Computed values

Compound, Case, Functional, Remark, I_IR per cell (E ⊥ surface) [km/mol]
hydroxylated (101) face of α-cristobalite SiO2 with 4.9 OH nm⁻² present as single silanols, "band of the O-H stretch of OH bonded to Si (one mode per cell) at the reacting site after the step Al-O-H* + HfCl4 → Al-O-HfCl3* + HCl (earlier: AlMe3 monomer binds at O-H and loses Me as CH4, then H2O replaces the grafted group's Me with OH, releasing CH4 (twice)), simulation cell of 1.6 nm²", PBEsol, not checked against measurements; the product may have lower forms, 3.4